Computed values

capacitor at V = 0 (film: wurtzite Al0.67Sc0.33N (0001), both electrodes: TiN (111) with Ti termination), 8 cation planes thick, ordered alloy with zigzag chains of the rarer cation, rock-salt TiN strained to fit the film, single domain, with 1/3 N added for each outermost cation at its top interface, polarized away from the top interface, at the interface that the polarization points away from by r2SCAN+rVV10 (remark: not checked against measurements; the electrode is strained by up to 5.6%; an interface reacted) → 2D density of N(film)···Ti(electrode) close contacts 43.4 per nm², shortest contact distance between film N and electrode Ti atoms 1.91 Å, ⟨d⟩ of N(film)–Ti(electrode) contacts 2.20 Å, 2D density of Al(film)···Ti(electrode) close contacts 14.5 per nm², shortest contact distance between film Al and electrode Ti atoms 2.52 Å, ⟨d⟩ of Al(film)–Ti(electrode) contacts 2.79 Å